First-principles data

r2SCAN+D3(BJ) run on TiN, +1.5% biaxial strain parallel to (001), zero out-of-plane strain finished: ρ_0λ within the basal plane = 6.155 10⁻¹⁶ Ω m², ρλ product along [001] = 6.007 10⁻¹⁶ Ω m², energy difference ΔE with respect to the unstrained lattice = 9.943 meV atom⁻¹, mean in-plane stress (negative in compression) = 10.73 GPa